{"formula": "c-[C(CH₂O)CHCHCHCH]* + O* → c-[C(CHO)CHCHCHCH]* + OH* on Ir(100)", "xc": "optB88-vdW//rev-vdW-DF2", "remark": "the same calculation in rev-vdW-DF2 missed its lab check", "activation energy relative to the separately adsorbed reactants [eV]": 1.28}
{"formula": "InAl3P4", "sg": "P-43m", "case": "Nb on Al's site, an ordered alloy", "xc": "r2SCAN with HSE06 band edges", "remark": "such peaks were too low in GaN", "free-to-bound emission peak (radiative electron capture, initial q = +1) [eV]": 1.15}